With DFT-PBEsol, we obtain for adsorbed atomic C on the (111) surface of Al (space group Fm-3m) (vicinal (332) face without reconstruction, 13.1 Å terraces separated by close-packed B ledges (triangular microfacets), one C per 8.5 Å of ledge, occupying an fcc hollow at the centre of the terrace and bonding to 3 terrace Al) a z − z(unrelaxed terrace) of 0.88 Å and a closest C-Al contact of 1.91 Å.
Calculations on Ag diffusion along the Σ3 (111)[1-10] symmetric tilt grain boundary in bcc Mo with DFT-r2SCAN (remark: this method missed its lab check) yield a relative energy of substitutional Ag, referenced to the most stable Ag state there of 0.00 eV, a relative energy of the substitutional Ag–vacancy pair on Mo sites, referenced to the most stable Ag state there of 0.93 eV and an energy difference between the Ag interstitial or interstitialcy and the most stable state of Ag there of 1.08 eV.
Calculations on the F-H pair (F off-centre on a vacant Ru site and interstitial H) in Ru (space group P6<sub>3</sub>/mmc) (supercell size: 96 sites) with RPBE on rescaled r2SCAN geometries (remark: not checked against measurements; may include binding to the vacancy beside F; the interaction reaches far, so further shells and periodic images may matter) yield an E<sub>b</sub> of the most stable configuration found (E<sub>b</sub> > 0 for attraction) of 0.417 eV.
Calculations on bismuth replacing titanium in anatase TiO<sub>2</sub> (space group I4<sub>1</sub>/amd) (total magnetic moment 0 μB for q = +1 and 1 μB for q = 0) with HISS (remark: one charge is never the lowest (negative U); such values missed their lab check) yield an E<sub>opt</sub> (vertical), electron photoionization to the conduction band from charge 0 of 2.03 eV.
With HSE06 ΔSCF on r2SCAN geometries, we obtain for a Zn atom (neighbours O at 2.00, 2.03, 2.07, 2.08 and 2.08 Å; nearest metal Zn at 2.95 Å; 2.66 Å from the defect) at interstitial H (charge +1; as a hydroxyl; nearest metals Zn at 2.4 Å, Zn at 2.5 Å, Zn at 2.7 Å, Zn at 2.8 Å and Ga at 3.1 Å) in amorphous In-Ga-Zn oxide (In:Ga:Zn = 3:1:2) (remark: not checked against measurements; a learned potential made the glass; without the cell's charged background, about 0.2 eV higher per unit of positive charge) a ΔBE(Zn 2p) relative to the Zn mean in the defect-free film of -0.07 eV.
With HSE06 on r2SCAN geometries, we obtain for a recoiling As atom in AlAs (space group F-43m) (struck atom bonded to 4 Al, 17.2 eV transferred, single event, 144 atoms per cell, 0 K, initial momentum along [0.17 -1 0.01], 48° off the direction to a bonded atom, Al lying 4.4 Å downrange at a lateral offset of 1.6 Å) (remark: not checked against measurements) a trajectory's peak potential energy above that of the defect-free crystal of 13.12 eV.
Calculations on magnesium replacing boron next to a hydrogen interstitial defect in cubic BN (charge -1, spin 1/2, about C3v symmetry, nucleus: N with 3 B at 1.50 to 1.51 Å and 1 Mg at 1.85 Å, 2.0 Å from the atom with the most spin, mean of 3 alike) with DFT-HSE06 (remark: this charge is never the stable one) yield a nitrogen-14 hyperfine interaction tensor eigenvalue closest to zero of 12.0 MHz, a ¹⁴N principal hyperfine coupling constant (middle by magnitude) of 12.1 MHz, a principal ¹⁴N hyperfine coupling constant of largest magnitude of 21.0 MHz and a core contribution to A<sub>iso</sub>(¹⁴N) of -2.42 MHz.
Calculations on an O atom (bonded to 2 Ga and 2 Zn; to 1 Ga and 2 Zn without the defect; 2.87 Å from the defect) at an O vacancy with one H 2.9 Å away (charge -1; as H on metal; the missing O was bonded to 2 In and 2 Ga; the metals nearest to the vacant site are Zn at 0.9 Å, In at 2.2 Å, In at 2.4 Å, Ga at 2.6 Å and Zn at 3.4 Å) in amorphous mixed oxide of indium, gallium and zinc in the atomic proportions 2:3:1 with LAK on r2SCAN geometries (remark: such values missed their lab check; a learned potential made the glass; metals trap two of the electrons, and in HSE06 such forms are almost never as stable as charge +1) yield a ¹⁷O QCC (C_Q) of -3.43 MHz.